First-principles data

compound; system; functional; work function Φ [eV]
TaC (tantalum carbide); (001)-oriented film, ~11 Å thick, outermost Ta replaced by Nb; optB88-vdW; 3.91